Calculated properties

| compound | symmetry | theory | result |
|---|---|---|---|
| CaYPd₂Si₄ | Amm2 | r²SCAN | mean atoms-in-molecules (AIM) basin volume for Ca 13.2 Å³; mean atoms-in-molecules (AIM) basin volume for Y 15.5 Å³; mean atoms-in-molecules (AIM) basin volume for Pd 21.5 Å³; mean atoms-in-molecules (AIM) basin volume for Si 18.5 Å³ |
| RaSrMgWO6 | F-43m | r²SCAN | mean atoms-in-molecules (AIM) basin volume for Ra 22.6 Å³; mean atoms-in-molecules (AIM) basin volume for Sr 16.8 Å³; mean atoms-in-molecules (AIM) basin volume for Mg 4.7 Å³; mean atoms-in-molecules (AIM) basin volume for W 8.4 Å³; mean atoms-in-molecules (AIM) basin volume for O 13.3 Å³ |
| K₃Au₃Bi₂ | R3̄m | r2SCAN+rVV10 | mean atoms-in-molecules (AIM) basin volume for K 22.0 Å³; mean atoms-in-molecules (AIM) basin volume for Au 29.1 Å³; mean atoms-in-molecules (AIM) basin volume for Bi 43.5 Å³ |
| V₁₂NiAl₃ | Pmmm | r²SCAN | mean atoms-in-molecules (AIM) basin volume for V 12.8 Å³; mean atoms-in-molecules (AIM) basin volume for Ni 16.1 Å³; mean atoms-in-molecules (AIM) basin volume for Al 14.4 Å³ |
| BaCuIn2Sn | I4mm | r²SCAN | mean atoms-in-molecules (AIM) basin volume for Ba 27.7 Å³; mean atoms-in-molecules (AIM) basin volume for Cu 19.6 Å³; mean atoms-in-molecules (AIM) basin volume for In 26.3 Å³; mean atoms-in-molecules (AIM) basin volume for Sn 32.7 Å³ |
| C15H9F5N2O | P-1 | r2SCAN+rVV10 | mean atoms-in-molecules (AIM) basin volume for C 9.0 Å³; mean atoms-in-molecules (AIM) basin volume for H 6.3 Å³; mean atoms-in-molecules (AIM) basin volume for O 14.4 Å³; mean atoms-in-molecules (AIM) basin volume for N 14.6 Å³; mean atoms-in-molecules (AIM) basin volume for F 14.9 Å³ |
| MgZr3Cu4 | I4/mmm | r²SCAN | mean atoms-in-molecules (AIM) basin volume for Mg 5.7 Å³; mean atoms-in-molecules (AIM) basin volume for Zr 15.7 Å³; mean atoms-in-molecules (AIM) basin volume for Cu 20.2 Å³ |
| LiPbMnCl₆ | P3̄1c | r2SCAN+U | mean atoms-in-molecules (AIM) basin volume for Li 3.6 Å³; mean atoms-in-molecules (AIM) basin volume for Pb 23.6 Å³; mean atoms-in-molecules (AIM) basin volume for Mn 9.9 Å³; mean atoms-in-molecules (AIM) basin volume for Cl 30.2 Å³ |
| Sc6ON2 | C2/m | r²SCAN | mean atoms-in-molecules (AIM) basin volume for Sc 14.2 Å³; mean atoms-in-molecules (AIM) basin volume for O 12.7 Å³; mean atoms-in-molecules (AIM) basin volume for N 15.3 Å³ |
| Th₂Al₇ | Pbam | r²SCAN | mean atoms-in-molecules (AIM) basin volume for Th 24.9 Å³; mean atoms-in-molecules (AIM) basin volume for Al 19.5 Å³ |
| PtZnIn | P6̄2m | r²SCAN | mean atoms-in-molecules (AIM) basin volume for Pt 22.7 Å³; mean atoms-in-molecules (AIM) basin volume for Zn 12.8 Å³; mean atoms-in-molecules (AIM) basin volume for In 17.1 Å³ |
| SrBe(OH)₄ | I4₁/acd | r²SCAN | mean atoms-in-molecules (AIM) basin volume for Sr 16.6 Å³; mean atoms-in-molecules (AIM) basin volume for Be 1.4 Å³; mean atoms-in-molecules (AIM) basin volume for O 16.8 Å³; mean atoms-in-molecules (AIM) basin volume for H 2.8 Å³ |
| Cs2TlInCl4 | P2/m | r2SCAN+rVV10 | mean atoms-in-molecules (AIM) basin volume for Cs 38.9 Å³; mean atoms-in-molecules (AIM) basin volume for Tl 33.4 Å³; mean atoms-in-molecules (AIM) basin volume for In 32.7 Å³; mean atoms-in-molecules (AIM) basin volume for Cl 36.0 Å³ |
| C₁₃H₁₆Ru | P1̄ | r2SCAN+rVV10 | mean atoms-in-molecules (AIM) basin volume for Ru 17.0 Å³; mean atoms-in-molecules (AIM) basin volume for C 9.7 Å³; mean atoms-in-molecules (AIM) basin volume for H 6.4 Å³ |
| VRh₂Ir | Cmcm | r²SCAN | mean atoms-in-molecules (AIM) basin volume for V 8.8 Å³; mean atoms-in-molecules (AIM) basin volume for Rh 14.4 Å³; mean atoms-in-molecules (AIM) basin volume for Ir 16.6 Å³ |
| Ce5C6Br3 | C2/m | r²SCAN | mean atoms-in-molecules (AIM) basin volume for Ce 20.3 Å³; mean atoms-in-molecules (AIM) basin volume for C 14.5 Å³; mean atoms-in-molecules (AIM) basin volume for Br 36.8 Å³ |
| Ti₃GaO | Cmcm | r²SCAN | mean atoms-in-molecules (AIM) basin volume for Ti 11.7 Å³; mean atoms-in-molecules (AIM) basin volume for Ga 22.0 Å³; mean atoms-in-molecules (AIM) basin volume for O 10.0 Å³ |
| Co₂Pt | C2/m | r²SCAN | mean atoms-in-molecules (AIM) basin volume for Co 10.4 Å³; mean atoms-in-molecules (AIM) basin volume for Pt 17.1 Å³ |
| Y₅ScP₆ | C2/m | r²SCAN | mean atoms-in-molecules (AIM) basin volume for Y 14.9 Å³; mean atoms-in-molecules (AIM) basin volume for Sc 11.2 Å³; mean atoms-in-molecules (AIM) basin volume for P 30.3 Å³ |
| Co₂Pt₂GeSi | P4mm | r²SCAN | mean atoms-in-molecules (AIM) basin volume for Co 10.6 Å³; mean atoms-in-molecules (AIM) basin volume for Pt 18.2 Å³; mean atoms-in-molecules (AIM) basin volume for Ge 12.3 Å³; mean atoms-in-molecules (AIM) basin volume for Si 9.0 Å³ |
| C₁₅H₈ClNO₂ | P1̄ | r2SCAN+rVV10 | mean atoms-in-molecules (AIM) basin volume for C 9.6 Å³; mean atoms-in-molecules (AIM) basin volume for H 6.5 Å³; mean atoms-in-molecules (AIM) basin volume for O 15.7 Å³; mean atoms-in-molecules (AIM) basin volume for N 10.7 Å³; mean atoms-in-molecules (AIM) basin volume for Cl 32.4 Å³ |
| Sc₃PdSi₃ | C2/m | r²SCAN | mean atoms-in-molecules (AIM) basin volume for Sc 11.6 Å³; mean atoms-in-molecules (AIM) basin volume for Pd 20.7 Å³; mean atoms-in-molecules (AIM) basin volume for Si 22.4 Å³ |
| LaRhPtIn | P6̄m2 | r²SCAN | mean atoms-in-molecules (AIM) basin volume for La 21.0 Å³; mean atoms-in-molecules (AIM) basin volume for Rh 21.4 Å³; mean atoms-in-molecules (AIM) basin volume for Pt 24.4 Å³; mean atoms-in-molecules (AIM) basin volume for In 19.3 Å³ |
| SrSn(PO₄)₂ | C2/c | r²SCAN | mean atoms-in-molecules (AIM) basin volume for Sr 17.7 Å³; mean atoms-in-molecules (AIM) basin volume for Sn 9.4 Å³; mean atoms-in-molecules (AIM) basin volume for P 2.8 Å³; mean atoms-in-molecules (AIM) basin volume for O 15.8 Å³ |
| Zn₄AsNBr₂ | I4̄ | r²SCAN | mean atoms-in-molecules (AIM) basin volume for Zn 15.1 Å³; mean atoms-in-molecules (AIM) basin volume for As 28.1 Å³; mean atoms-in-molecules (AIM) basin volume for N 15.5 Å³; mean atoms-in-molecules (AIM) basin volume for Br 32.8 Å³ |
| AgPdTi2F11 | C2/m | r²SCAN | mean atoms-in-molecules (AIM) basin volume for Ag 18.8 Å³; mean atoms-in-molecules (AIM) basin volume for Pd 14.9 Å³; mean atoms-in-molecules (AIM) basin volume for Ti 6.5 Å³; mean atoms-in-molecules (AIM) basin volume for F 14.2 Å³ |
| CoPTe | Pca2₁ | r²SCAN | mean atoms-in-molecules (AIM) basin volume for Co 11.3 Å³; mean atoms-in-molecules (AIM) basin volume for P 16.7 Å³; mean atoms-in-molecules (AIM) basin volume for Te 22.1 Å³ |
| Cu₂NiAl | P4/mmm | r²SCAN | mean atoms-in-molecules (AIM) basin volume for Cu 13.0 Å³; mean atoms-in-molecules (AIM) basin volume for Ni 14.2 Å³; mean atoms-in-molecules (AIM) basin volume for Al 6.3 Å³ |
| TiW₄ | C2/m | r²SCAN | mean atoms-in-molecules (AIM) basin volume for Ti 9.8 Å³; mean atoms-in-molecules (AIM) basin volume for W 17.4 Å³ |
| VRu₃ | P6₃/mmc | r²SCAN | mean atoms-in-molecules (AIM) basin volume for V 9.0 Å³; mean atoms-in-molecules (AIM) basin volume for Ru 14.9 Å³ |
| Ta₂RhPt | P4/mmm | r²SCAN | mean atoms-in-molecules (AIM) basin volume for Ta 13.6 Å³; mean atoms-in-molecules (AIM) basin volume for Rh 16.7 Å³; mean atoms-in-molecules (AIM) basin volume for Pt 19.5 Å³ |
| Zr₃GeO | Cmcm | r²SCAN | mean atoms-in-molecules (AIM) basin volume for Zr 16.3 Å³; mean atoms-in-molecules (AIM) basin volume for Ge 23.9 Å³; mean atoms-in-molecules (AIM) basin volume for O 11.1 Å³ |